Formula & Symmetry & Method & Result \\
\hline
MgAs2O6 & C2/m & r²SCAN & lattice constant a 9.725 Å; lattice constant b 3.697 Å; lattice constant c 6.292 Å; density 4.047 g/cm³; β of the conventional cell 101.5 ° \\
Mg2Cd3SeS4 & Cm & WC & mean electron effective mass 0.17 electron masses \\